Simulation summary

Q: What does r2SCAN meta-GGA give for Si replacing P (SiP) (site 2 of 3) in monoclinic In₆N₂P₃Sb (Pm) (1 out of 6)?
A: The a-axis length is 5.759 Å, the b-axis lattice constant is 3.941 Å, the cell length c is 12.31 Å, the mean dopant–neighbour distance over the 4 closest atoms is 2.549 Å and the ΔV_atom/V_atom is 0.633 %.